Simulation summary

HSE06 gives BaTi₂HfO₆ (R32) a max. atomic spin moment m_s of 0.649 μ_B.

HSE06 gives a two-dimensional structure of Bi₂Se₂Te an ionisation energy of 6.26 eV.